At the r2SCAN meta-GGA level, the (130) surface of V2O5 (space group Cmm2) shows an ionization energy of 8.68 eV.